crystal & symmetry & system & theory & remark & result \\
\hline
RbAlPH & P6$_{3}$mc, No. 186 & +1.5% biaxial strain in the (0001) plane & r2SCAN & - & strain energy E$_{s}$ 3.391 meV atom⁻¹; mean in-plane normal stress in the tension-positive convention 1.622 GPa \\
MgZrZn & P4/nmm & +2.4% biaxial strain in the (001) plane & LDA & doubtful & strain energy E$_{s}$ 6.504 meV atom⁻¹ \\
LaIn$_{2}$BiTe$_{4}$ & P2/m, No. 10 & +1.2% biaxial strain in the (001) plane & r2SCAN & - & strain energy E$_{s}$ 1.464 meV atom⁻¹; mean in-plane normal stress in the tension-positive convention 0.539 GPa \\
TiO$_{2}$ & Pna2$_{1}$, No. 33 & +2% uniaxial strain along [010], other dimensions held & Buckingham (force field) & - & strain energy E$_{s}$ 2.738 meV atom⁻¹; axial stress under uniaxial loading (tensile positive) 1.711 GPa \\
Si5C3Ge2 & I-4m2 & +1.6% biaxial strain in the (001) plane, other dimensions held & PET-OMAD-S (machine-learned potential) & - & strain energy E$_{s}$ 5.916 meV atom⁻¹; mean in-plane normal stress in the tension-positive convention 4.165 GPa \\
Sn4SiGe3 & Cm & -0.5% uniaxial strain along [001] & PBEsol & - & strain energy E$_{s}$ 0.129 meV atom⁻¹; axial stress under uniaxial loading (tensile positive) -0.358 GPa \\
BeZn$_{2}$STe$_{2}$ & P6$_{3}$mc, No. 186 & -1.5% biaxial strain in the (11-20) plane & PET-OMAD-S (machine-learned potential) & - & strain energy E$_{s}$ 3.752 meV atom⁻¹; mean in-plane normal stress in the tension-positive convention -1.753 GPa \\
BaTiF$_{6}$ & R-3m, No. 166 & +1.2% uniaxial strain along [11-20] & r2SCAN & - & strain energy E$_{s}$ 0.513 meV atom⁻¹; axial stress under uniaxial loading (tensile positive) 0.931 GPa \\
CsRbK2Au2Sb2 & Pm & -1% biaxial strain in the (001) plane & r2SCAN & - & strain energy E$_{s}$ 0.300 meV atom⁻¹; mean in-plane normal stress in the tension-positive convention -0.129 GPa \\
Ca$_{6}$Se$_{3}$O$_{2}$ & C2/m, No. 12 & +0.5% biaxial strain in the (001) plane & PBEsol & - & strain energy E$_{s}$ 0.389 meV atom⁻¹; mean in-plane normal stress in the tension-positive convention 0.570 GPa \\
chalcopyrite CuBSe$_{2}$ & - & -4.5% biaxial strain in the (100) plane, other dimensions held & r2SCAN & - & strain energy E$_{s}$ 52.33 meV atom⁻¹; mean in-plane normal stress in the tension-positive convention -12.18 GPa \\
CuPt-type InAlP$_{2}$ & - & -3% biaxial strain in the (0001) plane & GFN1-xTB (tight binding) & - & strain energy E$_{s}$ 18.87 meV atom⁻¹; mean in-plane normal stress in the tension-positive convention -4.389 GPa \\
Sc$_{2}$Ni$_{2}$Ge & Immm, No. 71 & +3% biaxial strain in the (010) plane & PET-OMAD-S (machine-learned potential) & - & strain energy E$_{s}$ 16.59 meV atom⁻¹; mean in-plane normal stress in the tension-positive convention 5.667 GPa \\
Be$_{2}$CdZn$_{3}$Te$_{6}$ & P3m1, No. 156 & +4.5% shear strain between [1-100] and [11-20] & optPBE-vdW & - & strain energy E$_{s}$ 4.236 meV atom⁻¹; shear stress τ 1.049 GPa \\
CuAgHgSnS$_{4}$ & I-4, No. 82 & +2.25% biaxial strain in the (001) plane, other dimensions held & PBEsol & - & strain energy E$_{s}$ 9.729 meV atom⁻¹; mean in-plane normal stress in the tension-positive convention 2.950 GPa \\
zinc-blende SiGe & F-43m & +2.4% biaxial strain in the (110) plane, other dimensions held & Tersoff (force field) & - & strain energy E$_{s}$ 15.48 meV atom⁻¹; mean in-plane normal stress in the tension-positive convention 4.607 GPa \\
Ta$_{3}$NbCo$_{4}$Ge$_{4}$ & P-43m, No. 215 & -0.5% uniaxial strain along [110] & r2SCAN+rVV10 & - & strain energy E$_{s}$ 0.345 meV atom⁻¹; axial stress under uniaxial loading (tensile positive) -1.472 GPa \\
1T-HfS$_{2}$ & - & +0.75% biaxial strain in the (0001) plane & r2SCAN+rVV10 & - & strain energy E$_{s}$ 1.294 meV atom⁻¹; mean in-plane normal stress in the tension-positive convention 1.321 GPa \\
Mg3ZnO4 & P3m1 & +1% uniaxial strain along [0001] & rigid-ion Morse (force field) & - & strain energy E$_{s}$ 0.462 meV atom⁻¹; axial stress under uniaxial loading (tensile positive) 1.274 GPa \\
Cs$_{2}$KRbPt$_{2}$C$_{4}$ & Cm, No. 8 & -3% biaxial strain in the (010) plane, other dimensions held & r2SCAN & - & strain energy E$_{s}$ 29.73 meV atom⁻¹; mean in-plane normal stress in the tension-positive convention -6.219 GPa \\
B$_{3}$As$_{2}$Sb & I-4m2, No. 119 & +2% biaxial strain in the (001) plane & MS2 & - & strain energy E$_{s}$ 9.966 meV atom⁻¹; mean in-plane normal stress in the tension-positive convention 5.311 GPa \\
InAl3P3As & Pmm2 & +1.5% biaxial strain in the (001) plane, other dimensions held & TM & - & strain energy E$_{s}$ 5.472 meV atom⁻¹; mean in-plane normal stress in the tension-positive convention 2.598 GPa \\
RuTiAl & I4mm, No. 107 & +4.5% shear strain between [110] and [001] & SevenNet-l3i5 (machine-learned potential) & - & strain energy E$_{s}$ 3.620 meV atom⁻¹; shear stress τ 1.921 GPa \\
wurtzite ZnTe & P63mc & +3% uniaxial strain along [0001] & PBEsol & - & strain energy E$_{s}$ 6.064 meV atom⁻¹; axial stress under uniaxial loading (tensile positive) 2.568 GPa \\